First-principles data

boron nitride in F-43m by the RPA on two polymorphs (on PBEsol's orbitals) → RPA energy relative to the other polymorph -14 meV atom⁻¹